DFT results

Pb7Sn3 (space group C2/m) (+2% biaxial strain in the (001) plane) was studied in r2SCAN meta-GGA, where its mean density of states in a window of roughly ±0.2 eV centred on EF equals 0.490 states/eV per atom and its direction-averaged in-plane stress σip (positive for tension) equals 1.347 GPa.
Within HSE06 hybrid DFT, CaAg2 (space group Imma) is found to have a mean density of states in a window of roughly ±0.2 eV centred on EF of 0.324 states/eV per atom.
LaAg2Ga2 (space group I4/mmm) was studied in revTPSS, where its mean density of states in a window of roughly ±0.2 eV centred on EF equals 0.555 states/eV per atom.
NbAg5 (space group P4/mmm) was studied in DFT-LDA, where its mean density of states in a window of roughly ±0.2 eV centred on EF equals 0.510 states/eV per atom.
Within PBEsol+SOC, VIrNi (space group P63/mmc) is found to have a mean density of states in a window of roughly ±0.2 eV centred on EF of 0.949 states/eV per atom.
Within HLE17, Pb3SiGe4 (space group R3m) (constrained to the Sn3SiGe4 lattice) is found to have a mean density of states in a window of roughly ±0.2 eV centred on EF of 0.206 states/eV per atom.
LaBr2 (space group R3m) was studied in DFT-LDA (remark: doubtful: the average over energy may be far from the value at the Fermi level itself, and can even change the other way), where its mean density of states in a window of roughly ±0.2 eV centred on EF equals 1.489 states/eV per atom.
Within MS0, TaRuNiCu (space group Pmmm) ((001) in-plane biaxial strain of -0.8%) is found to have a mean density of states in a window of roughly ±0.2 eV centred on EF of 0.229 states/eV per atom, an average Fermi velocity of 3.944 10⁵ m/s, an energy relative to the unstrained structure of 2.503 meV per atom and a direction-averaged in-plane stress σip (positive for tension) of -3.702 GPa.
Ta3ZrW2 (space group P4/mmm) (on the lattice of Ta3NbW2) was studied in HSE06 hybrid DFT, where its mean density of states in a window of roughly ±0.2 eV centred on EF equals 0.773 states/eV per atom.
TiIr (space group Cmmm) was studied in MS-B86bl, where its mean density of states in a window of roughly ±0.2 eV centred on EF equals 0.634 states/eV per atom and its average Fermi velocity equals 3.635 10⁵ m/s.
MoPt2-type VPt2 ((001) in-plane biaxial strain of -1%) was studied in LAK, where its mean density of states in a window of roughly ±0.2 eV centred on EF equals 0.605 states/eV per atom and its average Fermi velocity equals 5.219 10⁵ m/s.
PtRhAl2 (space group I-4m2) was studied in DFT (PBEsol), where its mean density of states in a window of roughly ±0.2 eV centred on EF equals 0.417 states/eV per atom, its average Fermi velocity equals 5.665 10⁵ m/s, its G_Hill equals 34.35 GPa, its aggregate Young's modulus Y (VRH) equals 97.41 GPa, its second-order elastic constant C11 equals 244.5 GPa and its second-order elastic constant C12 equals 235.5 GPa.